First-principles data

K4Tl3ScO8 in R-3m by r2SCAN -> volume per atom 15 Å³/atom
LiAuIn2Se4 in I-42m, no. 121 by r²SCAN+rVV10 -> volume per atom 26 Å³/atom